Calculated properties

[r2SCAN+rVV10] (101) surface of α-cristobalite SiO2 with 4.9 Q³ silanols/nm², band of the antisymmetric C-H stretch of CH3 bonded to O (6 modes per cell) at the reacting site after the step O-H* + Hf(OMe)4 → O-Hf(OMe)3* + MeOH, slab model with a cell area of 1.6 nm² (remark: such values missed their lab check in r2SCAN+rVV10; the product may have lower forms): harmonic wavenumber of the lowest mode in the band = 3049 cm-1, harmonic wavenumber of the highest mode in the band = 3068 cm-1
[HSE06 on r2SCAN geometries] amorphous gallium-zinc oxide (2:1 Ga:Zn), O atom (bonded to 3 Ga; 2.88 Å from the defect) at an O vacancy holding one H (charge +1; as H on metal; the missing O was bonded to 3 Ga; nearest metals Ga at 1.8 Å, Ga at 2.0 Å, Ga at 2.3 Å, Ga at 3.3 Å and Zn at 3.4 Å) (remark: such values missed their lab check; a learned potential made the glass): nuclear quadrupole coupling constant C_Q of ¹⁷O = 6.54 MHz
[r²SCAN] amorphous indium-gallium oxide (3:1 In:Ga), Ga atom (bonded to 5 O; to 4 O without the defect; 3.88 Å from the defect) at an O vacancy (charge +2; the missing O was bonded to 3 In and 1 Ga; nearest metals Ga at 1.9 Å, In at 2.3 Å, In at 2.5 Å, In at 2.5 Å and In at 3.4 Å) (remark: not checked against measurements; a learned potential made the glass; includes a lasting rearrangement of the glass; without the cell's charged background, about 0.2 eV higher per unit of positive charge; with the core hole its sign may differ): initial-state chemical shift of the Ga 1s binding energy from its mean in the defect-free film = 0.60 eV, Ga 1s BE shift (initial state only, same atom, defective minus pristine) = -0.01 eV
[ωB97M-V/SMD//B3LYP-D4] aqueous Si(CH3)(NH2)2-NHSiH3 + HF reaction (Si–N cleavage, SiCN cluster model), 3 extra explicit H2O, [etchant] = 1 M, associative pathway (remark: this method missed its lab check): electronic energy of the sixth intermediate relative to the separated reactants (adduct) = -90.4 kJ/mol, electronic energy of the seventh transition state relative to the separated reactants (Si-N breaks) = -84.3 kJ/mol, ΔE_elec of the product complex vs. separated reactants = -137.4 kJ mol⁻¹
[PBEsol + Landauer transport] bcc-Mo(110)/C40-TaSi2(0001) heterointerface, stacking from bottom to top, 11:4 coincidence cell, strain ≤ 2.2%, close-packed rows rotated by 11° from one crystal to the next (remark: the same calculation in r2SCAN missed its lab check on sharp joins of pure metals; an idealized interface): area-specific resistance = 2.29 fΩ m², 1 − T̄ for electrons incident from the lower Mo (T̄ = mean transmission probability) = 79.7 %, mean electron reflection probability for incidence from the upper TaSi2 = 31.0 %, areal Landauer conductance = 0.2421 ×10¹⁵ S/m²
[HSE06] 4H-silicon carbide, Mg(Si) defect, 4H polytype, charge 0, spin 1, on the quasi-cubic site of Si, about Cs symmetry, nucleus: Si with 4 C at 1.85 to 1.90 Å, 3.76 Å from the atom with the most spin, mean of 2 alike: integrated spin magnetization in the atom's Voronoi volume = 0.004 electrons, s-projected spin magnetization within the atom's PAW sphere = -0.003 electrons, PAW-sphere p spin population of the atom = -0.001 electrons, d-orbital spin population in the atom's PAW sphere = 0.009 electrons
[RPBE//r2SCAN+rVV10] otherwise clean Ge(001)-2×1, strained by −1.5% in its plane, reaction BH2* → BH* + H* (decomposition of an adsorbed fragment; the group's H moves to a surface Ge atom that is three or more bonds from its site, and its B atom bonds to a surface Ge atom that is two bonds from its site) at the two atoms of one dimer (Ge-BH2 and Ge-H), 2.48 nm² cell (remark: r2SCAN+rVV10 missed its lab check on barriers; a state with two lone dangling bonds may have a lower, spin-polarized form; the surface rearranged as it relaxed): activation barrier = 1.83 eV, activation energy of the reverse reaction = 0.99 eV
[r2SCAN+rVV10] bare Mo(110), MoOCl4 adsorbed on a full inhibitor layer of butylphosphonic acid (bound by BuPO3H2 → PC4H10O3* + ½ H2; 5.9 per nm²), 1.54 nm² cell (remark: the adsorbed precursor is ionized, so this holds only at about one per cell): minimum Mo(molecule)–H(inhibitor) distance = 2.78 Å, height of the precursor Mo atom above the topmost heavy atom of the undisturbed layer = 2.9 Å, Bader net charge of the adsorbate = -0.73 e
[r2SCAN with HSE06 band edges] CuAu-ordered AlGaAs2 (P-4m2), Cr(Ga) defect, ordered alloy, at the chemical-potential limit that minimizes the defect formation energy, μ_Cr = -0.75 eV and μ_Ga = -0.86 eV referenced to the elements (remark: not checked against measurements): formation energy E_f of the defect with charge +1 for a Fermi level at the top of the valence band = 1.03 eV, formation energy E_f of the defect with charge 0 for a Fermi level at the top of the valence band = 1.47 eV, formation energy E_f of the defect with charge -1 for a Fermi level at the top of the valence band = 2.47 eV, formation energy E_f of the defect with charge -2 for a Fermi level at the top of the valence band = 4.20 eV, defect formation energy with EF halfway between the VBM and CBM = 1.47 eV
[ωB97X-D3(BJ)] gaseous SiMe2(NHSiMe3)⁻, singlet, anion of: dimethyl(trimethylsilylamido)silicon: central Si partial charge (Hirshfeld) = -0.06 e, net charge on each methyl ligand from Hirshfeld population analysis = -0.27 e, Hirshfeld charge on the trimethylsilylamido ligand = -0.41 e
[HSE06 on r2SCAN geometries] amorphous indium-zinc oxide (1:1 In:Zn), In atom (with a share of the trapped electrons; neighbours O at 2.06, 2.23, 2.24 and 2.26 Å; nearest metal Zn at 2.73 Å; 4.39 Å from the defect) at interstitial H (charge -1; as a hydroxyl; nearest metals Zn at 2.4 Å, Zn at 2.5 Å, In at 2.5 Å, In at 2.6 Å and In at 2.7 Å) (remark: such values missed their lab check, which had only other elements; a learned potential made the glass; it may ionize in a larger cell; metals trap two of the electrons, and in HSE06 such forms are almost never as stable as charge +1; includes a lasting rearrangement of the glass): ¹¹⁵In nuclear quadrupole coupling constant (C_Q) = -248 MHz, EFG asymmetry parameter η = 0.54
[LAK on r2SCAN geometries] low-density non-crystalline InGaZnO4 (mass density 4.75 g/cm³), O atom (bonded to 1 In, 1 Ga and 1 Zn at 1.83 to 2.09 Å), pristine structure from quench run 8 (remark: such values missed their lab check; a learned potential made the glass): nuclear quadrupole coupling constant C_Q of ¹⁷O = -3.17 MHz
[PBEsol] C at the asymmetric 86° grain boundary (8 -9 1 5)/(4 -3 -1 -15) in hcp Ru, lowest arrangement found, 3.86 solute atoms per nm² (remark: not checked against measurements; the solute changed the boundary's structure): mean solute segregation energy relative to the most stable bulk Ru site (negative for binding) = -1.66 eV
[HSE06 + Boltzmann transport with a constant mean free path] NbGa3 (I4/mmm), r2SCAN structure (remark: not checked against measurements): orbital contribution to the transverse MR ratio (3-axis avg., B·λ = 100 T·nm) = 2.7 %, orbital contribution to the transverse MR ratio (3-axis avg., B·λ = 1000 T·nm) = 64 %, three-axis-averaged longitudinal orbital magnetoresistance at Bλ = 100 T·nm = 0.60 %, three-axis-averaged longitudinal orbital magnetoresistance at Bλ = 1000 T·nm = 5.0 %
[HSE06] In_Ga defect in a free-standing GaS monolayer (remark: the defect holds the carrier little better than the perfect sheet does; such values missed their lab check): double donor level (+2/+1) above Ev = -0.72 eV, double donor level (+2/+1) below Ec = 3.95 eV, (+2/+1) transition level referenced to vacuum = -7.49 eV, donor level (+1/0) above Ev = -0.29 eV, donor level (+1/0) below Ec = 3.53 eV, (+1/0) transition level referenced to vacuum = -7.07 eV
[optB88-vdW//rev-vdW-DF2] H atom transfer from adsorbed (CH3)3CNH2 to the Si-terminated (112) surface of tetragonal WSi2, leaving (CH3)3CNH* (remark: the same calculation in rev-vdW-DF2 missed its lab check): energy barrier for the surface reaction from the adsorbed initial state = 0.99 eV, transition-state energy relative to the gas-phase reactant = -0.45 eV